Computed values

- SiF adsorbate on Mo(110): RPBE//rev-vdW-DF2 (remark: the same calculation in rev-vdW-DF2 missed its lab check) formation energy relative to HF(g), SiH4(g) and H2(g) -2.26 eV
- CHOH adsorbed on Rh(111) precovered with 9.9 CO per nm², 1.01 nm² cell: optB88-vdW//rev-vdW-DF2 (remark: the same calculation in rev-vdW-DF2 missed its lab check on clean surfaces) formation energy relative to CH4(g), H2O(g) and H2(g) 1.33 eV, change in E_ads with respect to the pristine surface (positive = less strongly bound) 0.12 eV
- fluorine interstitial in low-density a-InGaZnO4 with a density of 5.53 g cm⁻³, at a site where it rests at charge -1 as a fluoride ion, with F bonded to Ga at 1.94 Å, In at 2.17 Å, Fermi level at the conduction band minimum, against ½F2: DD-PBE0 (remark: a learned potential made the glass; not checked against measurements; one site in one model) formation energy in charge state -1 -4.01 eV
- interstitial H near the interface of amorphous HfO2 on monolayer WSe2, 0.3 Å into the monolayer WSe2 from interface 1, bonded to 1 O at charge +1, bonded to 1 Hf at charge -1, Fermi level at the VBM of monolayer WSe2, against H2 molecules: r2SCAN+rVV10 (remark: one site in one model; its depth differs with its charge; not checked against measurements) defect formation energy in charge state +1 -0.56 eV, defect formation energy in charge state -1 1.49 eV